r²SCAN run on ScTi2 [P-62m] finished: nearest neighbours (Ti–Ti) = 2.88 Å, nearest neighbours (Sc–Ti) = 3.02 Å